Simulation summary

| formula | symmetry | case | theory | remark | result |
|---|---|---|---|---|---|
| RhCu2In | I-4m2 | - | HSE06 | - | density of states within about 0.4 eV of the Fermi level 0.270 states/eV per atom |
| HfPdNiAl | P6$_3$mc, No. 186 | neutral Pd-on-Hf antisite ($\mathrm{Pd_{Hf}}$), 32-atom cell | SOGGA | - | density of states within about 0.4 eV of the Fermi level 0.571 states/eV per atom |
| ScAlGe | P4/nmm, No. 129 | substitutional Ta impurity at the Sc site ($\mathrm{Ta_{Sc}}$), 1 in 8 | MS-B86bl | - | density of states within about 0.4 eV of the Fermi level 0.442 states/eV per atom |
| La$_2$SnPbO$_2$ | P4mm, No. 99 | - | r2SCAN+rVV10 | doubtful | density of states within about 0.4 eV of the Fermi level 0.235 states/eV per atom |
| TaPt$_2$Pd | Pmmn, No. 59 | substitutional W impurity at the Ta site ($\mathrm{W_{Ta}}$), 1 in 8 | r2SCAN | - | density of states within about 0.4 eV of the Fermi level 0.450 states/eV per atom |
| MnCo$_3$B$_2$ | Fmm2, No. 42 | neutral missing B atom ($\mathrm{V_{B}}$), 36-atom cell | HSE06 | - | density of states within about 0.4 eV of the Fermi level 0.251 states/eV per atom; spin polarisation near the Fermi level -16.05 %; net spin moment of the cell 44.89 μB; largest spin moment on one atom 3.412 μB |
| NbNiAl2 | I-4m2 | Cd substituting for Al (site 2 of 2), 25% Cd | r2SCAN | - | density of states within about 0.4 eV of the Fermi level 0.703 states/eV per atom |
| SrHfZr$_2$N$_4$ | R3m, No. 160 | substitutional Pb impurity at the Zr site ($\mathrm{Pb_{Zr}}$) (site 2 of 2), 1 in 8 | r2SCAN | doubtful | density of states within about 0.4 eV of the Fermi level 0.225 states/eV per atom |
| NbFe2In | Fm-3m | - | PBEsol | - | density of states within about 0.4 eV of the Fermi level 0.586 states/eV per atom |
| Co$_7$Ni | Fm$\bar{3}$m, No. 225 | substitutional Ir impurity at the Co site ($\mathrm{Ir_{Co}}$) (next to 12 Co), 14.3% Ir | r2SCAN+SOC | - | density of states within about 0.4 eV of the Fermi level 0.882 states/eV per atom; net spin moment of the cell 13.02 μB; largest spin moment on one atom 1.994 μB; largest orbital moment on one atom, in size 0.087 μB |
| Zr$_4$CoNi$_3$ | Pmm2, No. 25 | substitutional W impurity at the Zr site ($\mathrm{W_{Zr}}$) (next to 4 Co and 3 Ni), 1 in 16 | SOGGA | - | density of states within about 0.4 eV of the Fermi level 0.785 states/eV per atom |
| TaNi6Zn | P-6m2 | - | r2SCAN | doubtful: the average over energy may be far from the value at the Fermi level itself, and can even change the other way | density of states within about 0.4 eV of the Fermi level 0.816 states/eV per atom |
| Hf$_6$TiC$_5$N$_2$ | Cm, No. 8 | neutral missing Hf atom ($\mathrm{V_{Hf}}$) (site 4 of 6), 42-atom cell | PBEsol | - | density of states within about 0.4 eV of the Fermi level 0.276 states/eV per atom |
| Sc4SbTe3S | Cm | - | r2SCAN | - | density of states within about 0.4 eV of the Fermi level 0.330 states/eV per atom; energy of mixing from Sc4SbTe4 and Sc4SbS4 in the C2/m structure 21.11 meV/atom |
| Hf$_2$Zr$_3$TiN$_6$ | C2/m, No. 12 | - | r2SCAN | - | density of states within about 0.4 eV of the Fermi level 0.363 states/eV per atom |
| Zr$_5$Te$_6$ | P$\bar{3}$m1, No. 164 | - | SOGGA | - | density of states within about 0.4 eV of the Fermi level 0.573 states/eV per atom |